Computed values

We ran harmonic transition-state theory on RPBE//rev-vdW-DF2 on the reaction Al(Me-amd)(CH3)* → Al(CH3)* + Me-amd* on Al/Ir-terminated IrAl(110) (Me-amd: N,N'-dimethylacetamidinate) (remark: the saddle has no imaginary mode on a rigid slab) and found that its log10 of the forward rate coefficient in s⁻¹ at 200 °C is 6.5, its log10 of the forward rate coefficient in s⁻¹ at 300 °C is 7.3, its log10 of the forward rate coefficient in s⁻¹ at 400 °C is 7.9 and its log₁₀(k_−1/s⁻¹), reverse step, per site with θ = 1 for each reacting adsorbate, T = 300 °C is 7.8.
We ran harmonic transition-state theory on rev-vdW-DF2 on the reaction Rh(EtCp)(chd)* → Rh(EtCp)* + chd* on Rh(211) (chd: 1,3-cyclohexadiene) (remark: this method missed its lab check on barriers; DFT didn't follow the whole path) and found that its log10 of the forward rate coefficient in s⁻¹ at 200 °C is 12.4, its log10 of the forward rate coefficient in s⁻¹ at 300 °C is 12.6, its log10 of the forward rate coefficient in s⁻¹ at 400 °C is 12.8, its log₁₀(k_−1/s⁻¹), reverse step, per site with θ = 1 for each reacting adsorbate, T = 300 °C is -2.5 and its log10 of the reaction probability per gas-surface collision at 300 °C is 0.0.
When the reaction CHC* → CH* + C* on Ru(0001) precovered with 3.9 CN per nm² (in-plane cell area 1.02 nm²) is calculated with harmonic transition-state theory on RPBE//rev-vdW-DF2, the log10 of the forward rate coefficient in s⁻¹ at 200 °C is 1.9, the log10 of the forward rate coefficient in s⁻¹ at 300 °C is 3.8, the log10 of the forward rate coefficient in s⁻¹ at 400 °C is 5.1 and the log₁₀(k_−1/s⁻¹), reverse step, per site with θ = 1 for each reacting adsorbate, T = 300 °C is 3.9.
When the reaction CHCNCH* → CHNCC* + H* on Al/Co-terminated CoAl(110) is calculated with harmonic transition-state theory on optB88-vdW//rev-vdW-DF2 (remark: the same calculation in rev-vdW-DF2 missed its lab check on barriers), the log10 of the forward rate coefficient in s⁻¹ at 200 °C is 2.6, the log10 of the forward rate coefficient in s⁻¹ at 300 °C is 4.5, the log10 of the forward rate coefficient in s⁻¹ at 400 °C is 5.9 and the log₁₀(k_−1/s⁻¹), reverse step, per site with θ = 1 for each reacting adsorbate, T = 300 °C is 6.0.